PBEsol+SOC run on H2FePO5 [C2/c] (remark: not the ground state) finished: maximum spin magnetic moment on a single atom = 4.038 μ_B, magnitude of the largest atomic orbital magnetic moment = 0.020 μ_B
LDA run on TlMoOCl4, two-dimensional crystal finished: maximum spin magnetic moment on a single atom = 0.860 μ_B